Computed values

1. NiAl5 (C2/m), (100) surface, 13.3 Å film: DFT (PBE) DOS near E_F (about ±0.2 eV) 0.455 states/eV per atom